## CaGaGeH [P3m1]
DFT (PBEsol) results
remark: without LO-TO splitting
highest zone-center phonon frequency: 1187 cm⁻¹

## orthorhombic dicalcium silicide, under +5.4% shear between [100] and [010]
PET-OMAD-S (machine-learned potential) results
remark: without LO-TO splitting
highest zone-center phonon frequency: 267 cm⁻¹

## HgCdSeTe [Pmm2]
PET-OMat-S+D3(BJ) (machine-learned potential) results
remark: without LO-TO splitting
highest zone-center phonon frequency: 172 cm⁻¹

## CuAu-ordered Ga2AsSb, (001)-plane biaxial strain: +1%
DFT (PBEsol) results
remark: without LO-TO splitting
highest zone-center phonon frequency: 239 cm⁻¹